Relaxed structures from a DFT study of S on C's site at the C core of the 30° Shockley partial in SiC (F-43m)

They can include metastable forms and reference structures, such as a clean host or a free molecule. Learned potentials proposed many of the starting structures, and made any amorphous part.

The defect in the dipole's cell (C287SSi288, charge +1, net moment 1 μB), relaxed in r2SCAN:
576
Lattice="16.4965 -15.1155 0.7512 15.6266 15.1155 -0.6638 0 0 12.3218" pbc="T T T"
C 9.609 7.234 -0.275
Si 20.343 5.345 -0.165
C 20.322 7.227 -0.169
Si 11.407 7.858 -0.191
Si 22.093 7.857 -0.224
C 11.424 9.75 -0.168
C 16.856 2.198 -0.058
Si 18.621 2.83 -0.081
C 13.225 4.713 -0.145
C 18.574 4.715 -0.124
Si 15.008 5.339 -0.123
C 14.988 7.226 -0.132
Si 16.769 7.85 -0.126
C 16.773 9.739 -0.099
Si 13.219 10.372 -0.106
Si 18.549 10.361 -0.119
C 18.582 12.253 -0.061
Si 11.653 0.31 0.017
C 13.266 12.262 -0.034
Si 15.062 12.898 -0.014
C 9.896 -0.347 0.068
Si 9.974 -2.24 0.223
Si 20.634 -2.187 0.177
C 22.52 -5.331 0.316
C 24.321 -2.76 0.333
Si 8.241 -4.797 0.366
Si 24.315 -4.679 0.386
C 8.229 -2.917 0.37
C 6.459 -5.385 0.46
Si 4.725 -2.241 0.555
Si 26.148 -2.174 0.654
C 4.788 -0.333 0.672
Si 3.048 0.316 0.733
C 31.674 -0.322 0.848
Si 29.92 0.318 0.9
C 3.237 2.21 0.917
C 26.301 -0.286 0.957
Si 5.043 2.86 0.962
Si 26.522 2.892 1.139
C 5.094 4.735 1.051
C 26.546 4.763 1.17
Si 6.903 5.329 1.182
Si 8.708 7.877 1.239
C 8.79 2.176 1.316
C 24.751 2.347 1.258
C 10.53 4.716 1.326
Si 22.996 5.384 1.288
C 22.984 7.254 1.297
Si 10.591 2.841 1.381
Si 21.273 2.844 1.402
C 15.905 4.71 1.426
C 21.237 4.728 1.366
Si 12.323 5.343 1.38
Si 17.679 5.337 1.417
C 12.306 7.229 1.364
C 17.656 7.221 1.41
Si 19.429 7.841 1.384
Si 14.094 7.854 1.406
C 14.105 9.743 1.434
C 19.421 9.723 1.408
C 23.087 -0.31 1.491
Si 19.603 0.32 1.549
C 14.185 2.196 1.466
C 19.517 2.205 1.464
Si 15.957 2.826 1.47
Si 15.89 10.369 1.451
C 15.93 12.26 1.514
Si 17.712 12.895 1.504
C 12.526 -0.326 1.591
C 17.848 -0.317 1.579
Si 14.288 0.311 1.566
Si 9.189 0.379 1.592
Si 24.726 0.528 1.593
C 14.398 -12.903 1.696
Si 16.179 -12.27 1.675
C 16.23 -10.381 1.733
Si 18.014 -9.75 1.743
C 14.448 -5.348 1.749
Si 16.222 -4.719 1.735
C 16.175 -2.834 1.682
Si 12.616 -2.214 1.692
Si 17.945 -2.202 1.68
Si 12.69 -9.739 1.781
C 12.692 -7.858 1.796
C 18.031 -7.861 1.764
Si 14.466 -7.232 1.765
Si 19.818 -7.233 1.798
C 19.811 -5.344 1.779
Si 10.893 -4.742 1.807
Si 21.598 -4.71 1.827
C 10.856 -2.856 1.761
C 21.557 -2.822 1.762
Si 23.334 -2.158 1.785
C 23.416 -7.882 1.916
Si 9.137 -7.255 1.891
C 9.125 -5.379 1.9
C 25.22 -5.329 1.963
Si 5.561 -4.796 2.026
Si 7.351 -2.515 1.961
Si 27.025 -4.725 2.112
C 5.567 -2.911 2.07
C 27.064 -2.834 2.19
Si 28.88 -2.216 2.266
S 7.363 -0.416 2.289
C 2.183 -0.321 2.278
Si 0.428 0.317 2.326
Si 5.463 0.411 2.268
C 29.026 -0.323 2.419
Si 27.293 0.322 2.507
C 5.922 2.215 2.523
C 27.377 2.223 2.648
Si 25.662 5.38 2.732
Si 7.802 2.756 2.792
Si 23.891 2.945 2.827
C 7.804 4.666 2.763
C 23.878 4.798 2.817
Si 9.605 5.326 2.841
C 9.606 7.229 2.807
C 22.164 2.224 2.942
C 13.223 4.709 2.936
Si 20.344 5.344 2.915
C 14.987 7.224 2.949
C 20.323 7.225 2.912
Si 11.403 7.856 2.892
Si 22.095 7.852 2.859
C 11.419 9.751 2.914
Si 22.224 0.331 3.041
C 11.497 2.182 2.961
C 16.859 2.198 3.021
Si 13.28 2.825 2.988
Si 18.622 2.83 2.999
C 18.575 4.714 2.956
Si 15.007 5.337 2.959
Si 16.767 7.849 2.955
C 16.771 9.738 2.982
Si 13.214 10.371 2.977
Si 18.547 10.36 2.968
C 18.578 12.253 3.021
C 15.194 -0.32 3.117
C 20.487 -0.31 3.117
Si 11.662 0.296 3.144
Si 16.95 0.312 3.103
C 13.256 12.263 3.05
Si 15.05 12.897 3.07
C 17.052 -12.903 3.205
Si 18.842 -12.268 3.219
C 13.514 -2.841 3.235
C 18.855 -2.831 3.246
Si 15.277 -2.206 3.209
C 9.911 -0.353 3.217
Si 13.525 -12.266 3.255
C 13.567 -10.377 3.305
C 18.902 -10.379 3.284
Si 15.345 -9.749 3.282
Si 20.694 -9.75 3.339
C 15.355 -7.861 3.301
Si 11.805 -7.24 3.348
Si 17.135 -7.233 3.301
C 11.788 -5.36 3.335
C 17.121 -5.346 3.285
Si 13.556 -4.725 3.289
Si 18.902 -4.717 3.302
Si 9.985 -2.246 3.314
Si 20.63 -2.193 3.262
C 10.033 -7.869 3.408
C 20.719 -7.858 3.354
Si 22.515 -7.234 3.429
C 22.521 -5.328 3.396
C 24.33 -2.749 3.41
C 6.462 -5.389 3.545
Si 8.249 -4.806 3.485
Si 24.317 -4.676 3.466
C 8.238 -2.929 3.505
Si 4.723 -2.242 3.657
Si 26.177 -2.186 3.732
C 4.792 -0.336 3.804
C 31.649 -0.322 3.935
Si 3.044 0.315 3.865
C 26.417 -0.319 4.049
Si 29.898 0.318 3.991
Si 24.772 0.526 3.958
C 3.228 2.21 4.006
Si 5.035 2.847 4.079
C 5.09 4.729 4.14
Si 26.536 2.898 4.224
C 24.781 2.34 4.344
C 26.552 4.766 4.251
Si 6.899 5.326 4.267
Si 8.706 7.876 4.32
C 8.748 2.117 4.401
C 10.517 4.689 4.406
C 21.235 4.727 4.447
Si 22.994 5.382 4.377
C 12.301 7.221 4.444
C 22.986 7.248 4.381
C 14.192 2.196 4.546
C 19.514 2.205 4.545
Si 10.558 2.793 4.464
Si 21.269 2.844 4.485
C 15.907 4.711 4.506
Si 12.312 5.33 4.46
Si 17.681 5.338 4.497
C 17.658 7.222 4.49
Si 14.091 7.849 4.486
Si 19.432 7.845 4.464
C 14.102 9.738 4.514
C 19.427 9.727 4.488
Si 15.886 10.366 4.532
C 23.196 -0.274 4.597
Si 14.312 0.31 4.646
Si 19.592 0.32 4.638
Si 15.961 2.827 4.55
C 15.922 12.256 4.592
Si 17.7 12.893 4.586
C 12.573 -0.332 4.673
C 17.841 -0.318 4.663
C 14.389 -12.902 4.778
Si 16.171 -12.268 4.758
C 16.226 -10.379 4.814
Si 18.011 -9.747 4.826
C 18.03 -7.858 4.846
Si 14.467 -7.232 4.846
C 14.449 -5.348 4.832
Si 16.222 -4.719 4.817
C 10.878 -2.87 4.837
C 16.175 -2.834 4.765
C 21.573 -2.808 4.842
Si 12.631 -2.218 4.773
Si 17.943 -2.202 4.763
Si 8.937 0.248 4.794
Si 12.694 -9.737 4.862
C 12.694 -7.857 4.879
Si 19.818 -7.229 4.881
C 19.814 -5.339 4.86
Si 10.903 -4.753 4.887
Si 21.603 -4.702 4.908
Si 23.363 -2.14 4.872
C 23.413 -7.883 4.996
Si 9.146 -7.278 4.969
C 9.148 -5.422 4.977
C 25.217 -5.33 5.044
Si 5.572 -4.776 5.107
Si 7.342 -2.321 5.111
Si 27.022 -4.727 5.198
C 5.574 -2.9 5.156
C 27.058 -2.835 5.283
Si 28.872 -2.21 5.355
C 2.148 -0.326 5.364
Si 0.413 0.318 5.406
Si 5.698 0.296 5.395
C 29 -0.316 5.523
Si 27.245 0.335 5.607
C 5.946 2.182 5.606
C 7.334 -0.499 5.661
C 27.375 2.229 5.735
C 7.805 4.67 5.841
Si 25.66 5.374 5.816
Si 7.795 2.757 5.862
Si 23.896 2.902 5.896
C 23.882 4.773 5.894
Si 9.604 5.323 5.918
C 9.606 7.228 5.885
Si 22.094 7.854 5.937
C 11.504 2.182 6.034
C 22.161 2.224 6.017
C 13.225 4.71 6.015
C 18.575 4.714 6.037
Si 15.007 5.338 6.038
Si 20.343 5.344 5.996
C 14.987 7.224 6.029
C 20.323 7.224 5.992
Si 16.767 7.849 6.035
Si 11.403 7.853 5.971
C 11.421 9.747 5.994
Si 18.546 10.36 6.044
Si 22.258 0.342 6.104
C 16.86 2.198 6.104
Si 13.28 2.826 6.064
Si 18.622 2.831 6.081
C 16.77 9.736 6.061
Si 13.215 10.369 6.057
C 18.565 12.248 6.098
C 13.261 12.26 6.129
C 9.983 -0.369 6.244
C 15.195 -0.32 6.208
C 20.503 -0.304 6.181
Si 11.681 0.297 6.188
Si 16.95 0.312 6.19
Si 15.054 12.897 6.152
C 17.046 -12.901 6.286
Si 13.523 -12.266 6.341
Si 18.838 -12.265 6.304
C 13.515 -2.841 6.323
C 18.858 -2.829 6.325
Si 15.278 -2.205 6.294
Si 20.633 -2.187 6.338
C 13.566 -10.377 6.388
C 18.899 -10.377 6.366
Si 20.693 -9.754 6.424
Si 15.344 -9.748 6.365
C 15.355 -7.86 6.383
C 20.718 -7.861 6.437
Si 11.804 -7.241 6.432
Si 17.135 -7.232 6.383
C 11.789 -5.36 6.423
C 17.122 -5.345 6.366
Si 13.557 -4.725 6.374
Si 18.903 -4.715 6.383
Si 9.998 -2.26 6.38
C 10.033 -7.873 6.497
Si 22.513 -7.236 6.509
C 22.519 -5.331 6.477
Si 8.261 -4.832 6.531
Si 24.314 -4.679 6.547
C 8.283 -3.008 6.521
C 24.32 -2.76 6.494
C 6.466 -5.394 6.618
Si 4.701 -2.233 6.722
Si 26.147 -2.174 6.816
C 4.725 -0.336 6.843
Si 3.033 0.321 6.924
C 31.659 -0.323 7.021
C 26.301 -0.286 7.119
Si 29.912 0.318 7.067
C 3.229 2.213 7.083
Si 5.051 2.823 7.144
C 5.095 4.716 7.221
Si 26.522 2.891 7.303
C 26.546 4.761 7.337
Si 6.902 5.324 7.345
C 7.371 -0.511 7.42
C 24.751 2.346 7.421
Si 22.996 5.383 7.45
Si 8.707 7.875 7.399
C 8.788 2.144 7.461
Si 10.571 2.812 7.533
C 10.527 4.702 7.483
C 21.237 4.727 7.528
Si 12.317 5.336 7.538
C 12.305 7.225 7.524
C 22.986 7.251 7.459
Si 19.433 7.848 7.542
C 14.188 2.196 7.627
C 19.518 2.205 7.626
Si 15.958 2.827 7.631
Si 21.273 2.844 7.563
C 15.906 4.712 7.586
Si 17.681 5.339 7.577
C 17.659 7.223 7.57
Si 14.093 7.852 7.567
C 14.104 9.741 7.595
C 19.431 9.73 7.564
Si 15.889 10.368 7.612
C 17.85 -0.317 7.744
C 23.087 -0.31 7.652
Si 9.012 0.266 7.692
Si 14.297 0.311 7.732
Si 19.604 0.32 7.712
C 15.928 12.259 7.676
Si 17.71 12.894 7.665
Si 16.173 -12.268 7.841
C 16.177 -2.833 7.848
Si 17.946 -2.201 7.844
C 12.548 -0.327 7.758
Si 24.726 0.528 7.755
C 14.393 -12.902 7.86
C 16.226 -10.379 7.897
Si 12.69 -9.739 7.945
Si 18.011 -9.748 7.909
C 18.029 -7.86 7.928
Si 14.466 -7.232 7.928
C 14.45 -5.348 7.914
C 19.81 -5.343 7.941
Si 16.223 -4.719 7.899
C 10.87 -2.862 7.927
C 21.556 -2.822 7.923
Si 12.623 -2.213 7.857
Si 23.333 -2.158 7.946
C 12.693 -7.858 7.962
Si 19.817 -7.232 7.963
Si 10.897 -4.745 7.971
Si 21.597 -4.71 7.989
Si 7.366 -2.317 7.996
C 23.414 -7.884 8.076
Si 9.142 -7.264 8.056
C 9.137 -5.401 8.064
C 25.219 -5.33 8.124
Si 5.577 -4.767 8.174
C 5.591 -2.893 8.206
Si 27.024 -4.726 8.273
Si 5.797 0.268 8.292
C 27.063 -2.834 8.351
Si 28.878 -2.217 8.429
C 2.173 -0.326 8.449
Si 0.427 0.317 8.496
C 29.022 -0.323 8.585
Si 27.291 0.322 8.671
C 5.992 2.151 8.67
C 27.376 2.222 8.812
Si 7.821 2.757 8.922
C 7.814 4.67 8.918
Si 25.662 5.383 8.898
Si 23.891 2.947 8.989
C 23.878 4.8 8.98
Si 9.61 5.327 8.994
C 9.609 7.231 8.965
Si 22.095 7.862 9.014
C 11.495 2.189 9.114
C 22.164 2.225 9.103
Si 13.276 2.825 9.143
C 13.224 4.71 9.096
C 18.576 4.716 9.117
Si 15.007 5.338 9.118
Si 20.344 5.347 9.075
C 14.989 7.225 9.109
C 20.325 7.229 9.071
Si 11.405 7.857 9.051
Si 16.77 7.851 9.115
C 16.777 9.74 9.141
C 11.42 9.752 9.075
Si 13.215 10.372 9.138
Si 18.555 10.364 9.121
Si 22.225 0.332 9.203
C 16.859 2.198 9.183
Si 18.622 2.831 9.16
C 13.258 12.263 9.212
C 18.594 12.256 9.173
Si 15.054 12.897 9.232
C 9.856 -0.345 9.301
C 15.193 -0.32 9.285
C 20.488 -0.309 9.279
Si 11.618 0.306 9.257
Si 16.949 0.313 9.268
C 17.053 -12.903 9.368
Si 13.524 -12.266 9.419
Si 18.848 -12.27 9.38
C 18.902 -10.38 9.448
Si 15.344 -9.748 9.446
C 17.122 -5.345 9.448
C 13.512 -2.839 9.403
C 18.856 -2.83 9.408
Si 9.96 -2.228 9.449
Si 15.275 -2.205 9.374
Si 20.631 -2.193 9.424
C 13.566 -10.377 9.469
Si 20.698 -9.759 9.501
C 15.355 -7.861 9.465
C 20.72 -7.863 9.516
Si 11.804 -7.236 9.514
Si 17.135 -7.232 9.464
C 11.787 -5.356 9.504
Si 13.556 -4.723 9.454
Si 18.902 -4.716 9.464
C 10.033 -7.865 9.578
Si 22.515 -7.236 9.589
C 22.521 -5.329 9.557
Si 8.231 -4.763 9.596
Si 24.317 -4.676 9.626
C 8.211 -2.875 9.575
C 24.33 -2.75 9.571
C 6.46 -5.378 9.697
Si 4.752 -2.241 9.785
Si 26.176 -2.186 9.894
C 4.905 -0.346 9.881
Si 3.124 0.31 9.972
C 31.65 -0.323 10.101
Si 24.772 0.527 10.121
C 26.415 -0.319 10.212
Si 29.9 0.317 10.155
C 3.258 2.202 10.155
Si 5.074 2.812 10.208
C 5.104 4.709 10.293
Si 26.536 2.9 10.386
C 26.551 4.769 10.415
Si 6.907 5.324 10.42
C 8.775 2.158 10.548
C 24.78 2.341 10.506
Si 22.994 5.39 10.537
C 22.983 7.259 10.54
Si 8.708 7.877 10.478
Si 10.568 2.818 10.615
Si 21.269 2.846 10.646
C 10.526 4.705 10.565
C 21.235 4.73 10.608
Si 12.318 5.338 10.618
C 12.306 7.227 10.604
Si 19.432 7.847 10.623
Si 14.095 7.853 10.646
C 19.428 9.729 10.648
C 14.185 2.196 10.706
C 19.514 2.206 10.706
Si 15.958 2.826 10.71
C 15.906 4.711 10.666
Si 17.68 5.339 10.657
C 17.659 7.223 10.651
C 14.107 9.742 10.674
Si 15.893 10.369 10.69
Si 17.722 12.893 10.736
C 12.525 -0.325 10.818
C 17.84 -0.317 10.825
C 23.196 -0.273 10.758
Si 8.959 0.298 10.804
Si 14.287 0.311 10.801
Si 19.592 0.321 10.8
C 15.937 12.26 10.751
C 14.391 -12.903 10.94
Si 16.174 -12.269 10.918
C 16.174 -2.834 10.928
Si 12.61 -2.212 10.93
Si 17.943 -2.202 10.925
C 16.227 -10.38 10.976
Si 12.693 -9.736 11.025
Si 18.012 -9.748 10.986
C 12.694 -7.855 11.042
C 18.031 -7.859 11.007
Si 14.467 -7.231 11.009
Si 19.819 -7.229 11.04
C 14.448 -5.347 10.994
C 19.815 -5.339 11.02
Si 10.891 -4.734 11.044
Si 16.222 -4.719 10.979
C 10.847 -2.848 10.996
C 21.574 -2.808 11.003
Si 23.363 -2.14 11.034
Si 9.136 -7.249 11.126
C 9.122 -5.37 11.125
Si 21.604 -4.702 11.069
C 23.416 -7.884 11.155
C 25.218 -5.329 11.205
Si 7.339 -2.311 11.161
C 7.361 -0.485 11.179
Si 5.57 -4.772 11.261
C 5.58 -2.899 11.307
Si 27.023 -4.726 11.359
C 27.059 -2.834 11.444
Si 28.874 -2.21 11.516
C 2.198 -0.325 11.491
Si 5.759 0.308 11.509
Si 0.441 0.316 11.553
C 29.001 -0.316 11.684
Si 27.246 0.335 11.769
C 5.972 2.183 11.775
C 27.376 2.228 11.896
Si 7.811 2.77 12.008
C 7.813 4.676 12.003
Si 25.657 5.383 11.974
Si 23.896 2.905 12.057
C 23.881 4.778 12.053
Si 9.61 5.333 12.076
C 11.498 2.193 12.197
C 22.161 2.226 12.178
Si 13.281 2.829 12.225
C 20.504 -0.304 12.342
Si 16.942 0.312 12.348
Si 22.258 0.343 12.265
C 17.06 -12.904 12.441
Si 18.853 -12.271 12.449
C 15.18 -0.32 12.362
Si 13.524 -12.267 12.501
C 13.567 -10.377 12.548
C 18.905 -10.382 12.522
Si 15.345 -9.748 12.525
C 15.356 -7.861 12.544
Si 17.136 -7.232 12.543
C 17.123 -5.345 12.527
Si 13.552 -4.723 12.531
Si 18.904 -4.715 12.543
C 13.504 -2.837 12.478
C 18.858 -2.829 12.485
Si 15.27 -2.205 12.452
Si 20.699 -9.754 12.57
C 20.72 -7.862 12.591
Si 11.801 -7.235 12.59
C 11.78 -5.353 12.579
C 10.026 -7.856 12.652
Si 22.515 -7.237 12.668
